First-principles data

| crystal | symmetry | method | result |
|---|---|---|---|
| NaScSSe | R3m, No. 160 | PBEsol+SOC | average electron effective mass 0.64 m₀ |
| Pd$_4$AuIn | C2/m, No. 12 | PET-OMAD-S (machine-learned potential) | polycrystalline shear modulus in the Voigt-Reuss-Hill approximation 49.65 GPa; Hill Young's modulus E$_H$ 135.5 GPa; polycrystalline Poisson's ratio ν (Hill average) 0.365; longitudinal sound speed in the polycrystalline material 4.224 km/s; speed of sound (shear waves, polycrystal) 1.950 km/s; Θ$_D$ (elastic) 261.6 K |
| TiTaNb | P3m1 | MACE-MPA-0 (machine-learned potential) | atomic volume 18 Å3/atom |
| Pd5Li2Sb | I4/mmm | vdW-DF-cx | calculated bandgap energy 0.0 eV |